Computed values

At the optB88-vdW level, Pt2NiGa (P4/mmm) (+6.75% shear strain between [001] and [100]) shows a net magnetic moment of 0.12 μB/atom.
According to MACE-MPA-0 (machine-learned potential), NbPd2Al (P4/mmm, no. 123) (at 2 GPa) has a lowest optical phonon at the zone centre (negative if imaginary) of 106.4 cm⁻¹.
According to PBEsol, TlIn3Br4 (Cmmm, no. 65) (remark: without LO-TO splitting) has a highest zone-center phonon frequency of 98 cm-1.
At the HISS level, SrNiP (P-6m2, no. 187) shows a bulk modulus of 87 GPa.